Simulation summary

Task: estimate the GFN1-xTB (tight binding) result for an isolated sheet of WSe₂.
Answer: CBM effective mass 0.47 m_0

Q: What does PBE+U give for Ba3Al2ZrO8 (space group Cm) (on the lattice of Ba3Al2TiO8)?
A: The CBM effective mass is 0.81 m_0.

Task: estimate the DFT-LDA result for ScZnAlO₄ (space group R3m, #160) (ε_biax = -0.75% in the (0001) plane).
Answer: CBM effective mass 0.42 m_0

Q: What does GGA-PBE give for brownmillerite Sr2In2O5 (space group Ima2)?
A: The CBM effective mass is 0.28 m_0.